DFT (r2SCAN) predicts that KH3P2O6 (P21/c) has an EFG Vzz (K) of 1.60 ×10²¹ V/m², a K-site field-gradient asymmetry parameter of 0.88, a magnitude of CQ(K) of 2.33 MHz and a K NQR frequency ν_NQR (highest line) of 1.31 MHz. DFT (r2SCAN) predicts that ScIrPdAl (F-43m) has a bulk modulus B0 of 173 GPa. r2SCAN+rVV10 gives KNaPb2As2 (P3m1) an electron effective mass m* of 0.27 m_0. DFT (r2SCAN) predicts that MgTa4Pt5 (P4/mmm) has a mean Bader atomic volume of magnesium of 5.2 Å³, a mean Bader atomic volume of tantalum of 13.4 Å³ and a mean Bader atomic volume of platinum of 20.2 Å³. DFT (r2SCAN) predicts that LaNi2 (I41/amd) has a plasma energy ħω_p of 2.94 eV, a root-mean-square Fermi velocity of 2.77 ×10⁵ m/s, a bulk resistivity × electron mean free path of 17.4 ×10⁻¹⁶ Ω m², an ωp,min of 2.16 eV, a highest plasma frequency ωp in any direction of 3.26 eV and an electrical resistivity times electron mean free path (ρ·λ) for transport along the best axis of 14.7 ×10⁻¹⁶ Ω m². DFT (r2SCAN) predicts that Sc2Co5P3 (Cmc21) has a 3d orbital population per Sc atom (occupied states) of 2.1, a centre of gravity of the occupied Sc 3d states with respect to the Fermi energy of -2.76 eV, a 3d orbital population per Co atom (occupied states) of 7.9, a centre of gravity of the occupied Co 3d states with respect to the Fermi energy of -2.08 eV, a 3p orbital population per P atom (occupied states) of 3.8 and a centre of gravity of the occupied P 3p states with respect to the Fermi energy of -5.14 eV. DFT (r2SCAN) predicts that Ta2Ru5B2As (P4/mbm) has a 4s orbital population per As atom (occupied states) of 1.5, a centre of gravity of the occupied As 4s states with respect to the Fermi energy of -13.04 eV, a 4p orbital population per As atom (occupied states) of 3.3 and a centre of gravity of the occupied As 4p states with respect to the Fermi energy of -5.68 eV. DFT (r2SCAN) gives Hf3Pd (P4/mmm) a ρλ along the worst axis of 12.8 ×10⁻¹⁶ Ω m². hybrid DFT (HSE06) gives K2Mn3Cl8 (R-3m) a maximum absolute site-projected moment within Mn spheres of 4.51 μ_B. DFT (r2SCAN) predicts that Ag2PbP2O7 (silver lead pyrophosphate) (P-1) has a bulk modulus B0 of 36 GPa. DFT (r2SCAN) predicts that YRhPtSi2 (P4/nmm) has a N(EF) including spin-orbit coupling of 0.30 per eV per atom and a cohesive energy including spin-orbit coupling of 5.96 eV per atom. DFT (r2SCAN) gives CoInSn (F-43m) a volume-normalised absorption cross-section of a small spherical particle in water over 400–700 nm of 16 μm²/μm³ and a volume-normalised absorption cross-section of a small spherical particle in water over 700–1350 nm of 5.5 μm²/μm³. DFT (r2SCAN) gives BaSrCr2O8 (R-3) a shear elastic modulus of 18.6 GPa, a Young's modulus E of 49.4 GPa, a Poisson coefficient of 0.33, a density ρ of 4.13 g/cc, a bulk modulus of 46.3 GPa and an A^U of 2.3. r2SCAN+U predicts that CaFeP2O7 (P-1) has an elastic stiffness C44 of 33.4 GPa, an elastic stiffness C55 of 32.2 GPa, an elastic stiffness C66 of 38.4 GPa, an elastic stiffness C14 of 6.1 GPa, an elastic stiffness C15 of -12.6 GPa and an elastic stiffness C16 of 0.9 GPa. DFT (r2SCAN) predicts that ScMgGaAl (Pmmm) has a plasma energy ħω_p of 5.15 eV, a root-mean-square Fermi velocity of 8.14 ×10⁵ m/s, a bulk resistivity × electron mean free path of 15.8 ×10⁻¹⁶ Ω m², an ωp,min of 5.11 eV, a highest plasma frequency ωp in any direction of 5.20 eV and an electrical resistivity times electron mean free path (ρ·λ) for transport along the best axis of 15.2 ×10⁻¹⁶ Ω m². r2SCAN+rVV10 predicts that LiPbNpBr6 (P-31c) has a ΔEf of -1.5 eV per atom. r2SCAN + SOC gives Zr2FeGa3 (P63/mmc) a magnetocrystalline anisotropy constant of -1.03 MJ/m³ and a magnetic anisotropy ΔE of -0.64 meV per magnetic atom. DFT (r2SCAN) gives Nd2W3O12 (neodymium tungstate) (C2/c) an elastic stiffness C44 of 32.8 GPa, an elastic stiffness C55 of 25.0 GPa, an elastic stiffness C66 of 45.5 GPa, an elastic stiffness C15 of -2.7 GPa, an elastic stiffness C25 of -6.3 GPa and an elastic stiffness C35 of 9.5 GPa. DFT (r2SCAN) gives Sc3Ni2PdGa3 (P-62m) a mean interband ε″ (800–2500 nm) of 27. r2SCAN+rVV10 gives AsI (C2/m) a dNN(As–As) of 2.53 angstrom and a nearest-neighbour bond length d(As–I) of 2.85 angstrom. DFT (r2SCAN) predicts that Ta4Nb3Fe (P4/mmm) has a magnetization M of 0.1 Bohr magnetons per atom. r2SCAN+rVV10 predicts that K2AcUS4 (P2/m) has a nearest-neighbour bond length d(U–S) of 2.86 angstrom, a nearest-neighbour bond length d(Ac–S) of 2.97 angstrom and a nearest-neighbour bond length d(K–S) of 3.18 angstrom. hybrid DFT (HSE06) gives Ac(OH)2I (P21/m) a theoretical VBM–CBM gap of 4.8 eV. DFT (r2SCAN) predicts that ZrNbAs (Pnma) has an unscreened Drude plasma frequency ħω_p of 3.16 eV, an unscreened plasma energy (minimum over polarisation directions) of 2.80 eV, a position of the lowest plasmon resonance of 19.64 eV, a solar energy absorption of an opaque layer of 44 %, a visible transmittance T_vis at a film thickness of 10 nm of 21 % and a bandwidth of hyperbolic dispersion of 0.00 eV. r2SCAN+U predicts that BaNi(SeO3)2 (C2/c) has a bulk modulus B0 of 47 GPa. DFT (r2SCAN) gives Sc4Ge2Sb (I-42d) a volume per atom of 21 Å^3/atom. DFT (r2SCAN) predicts that Y3Pd3Ga (C2/m) has a bandwidth of hyperbolic dispersion of 0.00 eV and a mean interband ε″ (800–2500 nm) of 38. DFT (r2SCAN) gives V5Ni4Pt (P4/mmm) a N(EF) including spin-orbit coupling of 0.80 per eV per atom and a cohesive energy including spin-orbit coupling of 4.89 eV per atom. DFT (r2SCAN) predicts that Y3Ir2Si3 (Cmcm) has a density ρ of 8.02 g/cc. DFT (r2SCAN) predicts that Ca2Rh3AuSn4 (P-4m2) has a mean Bader atomic volume of calcium of 14.9 Å³, a mean Bader atomic volume of rhodium of 24.5 Å³, a mean Bader atomic volume of gold of 25.6 Å³ and a mean Bader atomic volume of tin of 22.7 Å³. DFT (r2SCAN) predicts that CsMgCoH6 (P312) has a magnitude of CQ(Mg) of 14.5 MHz, a Mg NQR frequency ν_NQR (highest line) of 4.36 MHz, an EFG Vzz (Co) of 1.99 ×10²¹ V/m², a Co-site field-gradient asymmetry parameter of 0.00, a magnitude of CQ(Co) of 20.2 MHz and a Co NQR frequency ν_NQR (highest line) of 4.33 MHz. DFT (r2SCAN) gives chalcopyrite silver thiogallate (I-42d) a mh (∥ ab) of 1.3 m_0 and an effective mass of holes in the c direction of 0.71 m_0.